Computed values

Task: estimate the r2SCAN result for Mg2InTaO6 (No. 146).
Answer: εs 15.2

Task: estimate the r2SCAN+rVV10 result for Sr5Sn2As6 (No. 55) (calculated at 300 K).
Answer: median speed of the phonons responsible for heat conduction along the hardest heat-flow direction 1.7 km s⁻¹ and median relaxation time τ of the heat carriers in the most thermally resistive direction 13 ps

Q: What does r2SCAN give for In4SnS8 (No. 160)?
A: The maximum polar-mode LO frequency ωLO is 353 cm^-1.

Task: estimate the r2SCAN result for Cd2Sb2O7 (Imma).
Answer: electronic dielectric constant 4.22, vibrational part of the static dielectric constant 13.6, refr. index 2.05, optical anisotropy Δn 0.032, sub-bandgap reflectance 0.119 and αe 16.9 Å³ per formula unit